Task: estimate the DFT-LDA result for 15R-zinc sulfide (remark: doubtful: it includes the strain energy of another functional's geometry).
Answer: ΔEf -0.87 eV per atom
Experimentally, ZnS (sphalerite, F-43m) has a formation enthalpy of -206 kJ/mol (298 K).

Q: What does MACE-MPA-0 (machine-learned potential) give for CrMoC2 [P4/mmm]?
A: The ΔEf is 0.17 eV per atom.

Task: estimate the SevenNet-l3i5 (machine-learned potential) result for MgSnO3 (magnesium metastannate) [R32].
Answer: ΔEf -2.06 eV per atom

Q: What does SCAN give for ordered Sn0.25Si0.75 [P3m1] (remark: doubtful: it includes the strain energy of another functional's geometry)?
A: The ΔEf is 0.17 eV per atom.